1. double perovskite Ba2YMoO6, La incorporated on the Y sublattice (LaY), 1 of 4 replaced: r²SCAN substitution energy 1.5 eV
2. Ba2Ag4BiAs3 (space group P-4m2), neutral Ag on the As site (AgAs) (4-fold site), simulation box of 30 atoms: r²SCAN mean outward shift of the defect site's first shell of neighbours 0.130 Å, largest shift of a host atom 0.248 Å
3. MoIr2Co (space group I4/mmm): r²SCAN+rVV10 (remark: doubtful: it includes the strain energy of another functional's geometry) formation energy -0.2 eV/atom
4. AlSnS2(11-20) (space group R-3m), 6.9 Å thick film: MACE-MPA-0 (machine-learned potential) surface energy 0.3 J/m2
5. Au3Cu (space group Pm-3m): LDA (VWN) density of states within about 0.4 eV of the Fermi level 0.298 states/eV per atom
6. In4Al4P3As5 (space group Cm), neutral In vacancy defect (VIn) (site 4 of 4), simulation box of 32 atoms: MS0 (remark: doubtful: the moment doesn't fit the electron count, so bands are partly filled on this k-mesh) calculated widest gap near the Fermi level 0.788 eV, calculated gap between filled and empty levels 0.000 eV
7. C15 TaV2 (space group Fd-3m), Bi substituting for Ta, 12.5% Bi: MS1 density of states within about 0.4 eV of the Fermi level 1.126 states/eV per atom
8. SrIrNiZn (space group R3m): GGA-PBEsol (remark: without LO-TO splitting) highest zone-center phonon 254 cm-1